First-principles data

- β-Mn2V2O7 (space group C2/m), (010) surface, 4.3 Å film: r²SCAN ionization potential (IP) 4.93 eV [measured: Mn2V2O7 (phase not stated): ionisation energy = 5.5 eV (n-type film, UPS)]
- SnGe2SeTe2(11-20) surface (space group P3m1), 8.4 Å film: rSCAN ionization potential (IP) 4.84 eV
- GeBi2Te4 (space group R3m), ultrathin sheet, 1 layer: vdW-DF-C09 (remark: doubtful) ionization potential (IP) 4.70 eV
- Al2TeSe, As substituting for Te (site 3 of 3) in a sheet, 16.7% As: GGA-PBEsol ionization potential (IP) 5.25 eV